Within r²SCAN, the Ga5NP3As(11-20) surface (R3m) (thickness t = 7.5 Å) is found to have an ionization potential of 5.53 eV. Ca4MgTe3S2 (Imm2) was studied in GGA-PBEsol, where its electron effective mass equals 0.44 m_e. Within r2SCAN-L, the Ir(Pt) defect (4-fold site) in Ca2Pt3PdAl4 (P-4m2) (on 1 of 12 sublattice sites) (remark: doubtful: it includes the strain energy of another functional's geometry) is found to have a substitution energy of 0.41 eV. The Cr(Nb) defect (site 1 of 2) in niobium trisulfide-I (on 1 of 8 sublattice sites) was studied in r²SCAN (remark: doubtful: it includes the strain energy of another functional's geometry), where its substitution energy equals 1.58 eV.